amorphous InGaZnO₄ surface at a coverage of 6.9 OH per nm², Sn atom (in C5H14NOSn; bonded to O, C and N, and to 2 O of the surface) of the adsorbed product of the step O-Sn(iPr)(NMe2)2* + H2O → O-Sn(iPr)(NMe2)(OH)* + HNMe2 (earlier: Sn(iPr)(NMe2)3 binds at O-H and loses NMe2 as HNMe2), at a coverage of 0.86/nm² by HSE06 ΔSCF on r2SCAN+rVV10 geometries (remark: its lab check passed, but had no case like this; one small patch, and a learned potential made the glass; the surface is metastable, as it has a lower form; its calibration, in a metal, may not carry over; the product may have lower forms) → core-level Sn 3d5/2 binding energy (from the vacuum level of the adsorbate-free surface, calibrated to one measured line) 491.27 eV
uncovered (111) face of copper, Sn atom (bonded to 4 N, and to 2 Cu of the surface) of intact adsorbed Sn(NMe2)4, at a coverage of 0.67/nm² by PBEsol ΔSCF on r2SCAN+rVV10 geometries (remark: its lab check passed, but had no case like this; partly dissociated, with a bond stretched by over 18%; its calibration, in a metal, may not carry over; at best metastable, as a reacted form is lower) → core-level Sn 3d5/2 binding energy (from the Fermi level, calibrated to one measured line) 484.99 eV